Compound; Space group; Method; Cell volume per atom [Å³/atom]
chalcopyrite MgSiAs2; I-42d; hybrid DFT (HSE06); 23